Calculated properties

With hybrid DFT (HSE06), we obtain for an Al dopant on a Hf site complexed with a Sn dopant on a Hf site in monoclinic HfO2 [P21/c] (most stable configuration of each charge state) (remark: not checked against measurements) a change in defect formation energy at -1.5% volumetric strain under hydrostatic deformation, charge state -3, Fermi level at the VBM of 248 meV, a change in defect formation energy at +1.5% volumetric strain under hydrostatic deformation, charge state -3, Fermi level at the VBM of -201 meV, a ΔE_form (-2% biaxial strain, (001) plane, q = -3, EF at VBM) of 351 meV, a ΔE_form (+2% biaxial strain, (001) plane, q = -3, EF at VBM) of -358 meV, a formation energy change ΔE_form at the VBM for defect charge -3 (uniaxial stress ∥ [100], -1% strain) of 198 meV and a formation energy change ΔE_form at the VBM for defect charge -3 (uniaxial stress ∥ [100], +1% strain) of -200 meV.